First-principles data

r²SCAN+rVV10 run on Rb4TeSe (P4/mmm, #123) finished: distance to the next valence band = 0.00 eV
r²SCAN+rVV10 run on XeNO3F (P2_1/c, #14) finished: distance to the next valence band = 0.00 eV
r²SCAN+rVV10 run on C21H30CuF6Sb (R3, #146) finished: distance to the next valence band = 0.00 eV
r²SCAN+rVV10 run on Rb3SbH2 (P-1, #2) finished: distance to the next valence band = 0.00 eV
r²SCAN+rVV10 run on C9H12ClN (P-1, #2) finished: distance to the next valence band = 0.00 eV
r²SCAN+rVV10 run on K2NaPmBr6 (P2_1/c, #14) finished: distance to the next valence band = 0.00 eV
r²SCAN run on Ag3B5O9 (P2_12_12_1, #19) finished: distance to the next valence band = 0.00 eV
r²SCAN run on CaCu2SiSe4 (I-42m, #121) finished: distance to the next valence band = 0.39 eV
r²SCAN+rVV10 run on Ga2Te3 (Imm2, #44) finished: distance to the next valence band = 0.84 eV
r²SCAN run on Er(OH)3 (P6_3/m, #176) finished: distance to the next valence band = 0.68 eV
r²SCAN+rVV10 run on K2HfS3 (Cmcm, #63) finished: distance to the next valence band = 0.20 eV
r²SCAN+rVV10 run on BaSrMgAs2 (Cmc2_1, #36) finished: distance to the next valence band = 0.05 eV
r²SCAN run on Ba3Ga2O6 (I4/mmm, #139) finished: distance to the next valence band = 0.00 eV
r²SCAN run on Na2Zn3SnP4 (Cm, #8) finished: distance to the next valence band = 0.06 eV
r²SCAN run on Cs3BaMg2F9 (P-3m1, #164) finished: distance to the next valence band = 0.01 eV
r²SCAN+rVV10 run on NaAg5Br6 (C2/m, #12) finished: distance to the next valence band = 0.00 eV
r²SCAN run on Li2Th(AsO4)2 (P2_1/c, #14) finished: distance to the next valence band = 0.00 eV
r²SCAN run on Na2TcH9 (P-62m, #189) finished: distance to the next valence band = 0.00 eV
r²SCAN run on Zn3TeO6 (C2/c, #15) finished: distance to the next valence band = 0.00 eV
r²SCAN+rVV10 run on C11H11N3O (P2_1, #4) finished: distance to the next valence band = 0.00 eV
r²SCAN run on BaYF5 (C2/c, #15) finished: distance to the next valence band = 0.06 eV
r²SCAN+rVV10 run on Ba(SH)I (P63mc) finished: distance to the next valence band = 0.00 eV
r²SCAN+rVV10 run on K6Na3GaP4 (P6_3/mmc, #194) finished: distance to the next valence band = 0.01 eV
r²SCAN+rVV10 run on C13H16N4OS (P-1, #2) finished: distance to the next valence band = 0.01 eV
r²SCAN+rVV10 run on C14H21NO3Si (P-1, #2) finished: distance to the next valence band = 0.03 eV
r²SCAN run on KAgSO4 (P6_3, #173) finished: distance to the next valence band = 0.00 eV
r²SCAN+rVV10 run on Al(SH)S (Pm, #6) finished: distance to the next valence band = 0.01 eV
r²SCAN+rVV10 run on C20H14N4 (P-1, #2) finished: distance to the next valence band = 0.38 eV
r²SCAN run on NaAgZnCl4 (Imma, #74) finished: distance to the next valence band = 0.00 eV
r²SCAN run on Pr6N3S4Br (Pnma, #62) finished: distance to the next valence band = 0.00 eV
r²SCAN+rVV10 run on CsZnScTe3 (Cmcm) finished: distance to the next valence band = 0.08 eV
r²SCAN run on Ag4ZnF6 (P4/mnc, #128) finished: distance to the next valence band = 0.00 eV